Calculated properties

Formula, Symmetry, Case, Functional, Result
monoclinic IrRh₅Al₆, "C2/m, no. 12", -, BEEF-vdW, density of states within about 0.4 eV of the Fermi level 0.343 states/eV per atom
monoclinic ZrSnSe₄, "P2₁/m, no. 11", "2D sheet, 1L", r2SCAN+D3(BJ), mean electron effective mass 0.59 m_e
Fe5Co4, I4/mmm, "(110) surface, 5.9 Å film", DFT-PBEsol, mean distance to the nearest neighbour 2.390 Å; distance between the film's outermost nuclei 3.941 Å; shortest distance between two atoms 2.348 Å
Na2Te3Mo3O16, C2, "neutral Na interstitial, 24-atom cell", TASK, net spin moment of the cell 1.002 μB; largest spin moment on one atom 0.733 μB